Simulation summary

* tetragonal Cu8Rh (I4/mmm): DFT-r2SCAN volume 11.8 Å³ per atom
* orthorhombic Ca2K3Cl7 (Cmc21): DFT-r2SCAN net magnetic moment 0.00 μB per atom
* orthorhombic V2P (Pnma): r²SCAN, with independent particles film's extinction coefficient k at 193 nm 2.56, film's refractive index n at 193 nm 1.93
* monoclinic In5CsS8 (C2/m): TASK calculated band gap 2.70 eV
* MnNiAs (Pnma): Meep, on r²SCAN wire-grid extinction ratio at 365 nm 25.4 dB, wire-grid transmittance at 365 nm 65 %
* LuCuO2 (R-3m), temperature: 300, mass of: Lu, mass: 45.0: Boltzmann equation in r²SCAN, with Lu's mass set to 45 share of the lattice thermal conductivity that is tunnelling between modes at 300 K by the Boltzmann equation in r2SCAN, with one element's mass changed 0.66 %, share of the heat-carrying phonons' scattering that is by four-phonon collisions at 300 K by the Boltzmann equation in r2SCAN, with one element's mass changed 13.5 %, free path beyond which half of the heat is carried at 300 K by the Boltzmann equation in r2SCAN, with one element's mass changed 79.5 nm, lattice thermal conductivity along a at 300 K by the Boltzmann equation in r2SCAN, with one element's mass changed 19.72 W/(m K), lattice thermal conductivity along b at 300 K by the Boltzmann equation in r2SCAN, with one element's mass changed 19.72 W/(m K), lattice thermal conductivity along c at 300 K by the Boltzmann equation in r2SCAN, with one element's mass changed 25.71 W/(m K)
* orthorhombic LaO3 (Cmcm): DFT-r2SCAN (remark: the magnetic order is undecided) net magnetic moment 0.00 μB per atom
* orthorhombic TbRb5O4 (Pmmn): r²SCAN+rVV10 (remark: 4f moments left out) net magnetic moment 0.00 μB per atom